Calculations on Al(CH3CH(CH2)CH3)(iPr-amd) adsorbed on Al/Co-terminated CoAl(110) (iPr-amd: N,N'-diisopropylacetamidinate) with rev-vdW-DF2 (remark: this method missed its lab check) yield a formation energy (against Al(s), CH4(g), NH3(g) and H2(g)) of 5.99 eV.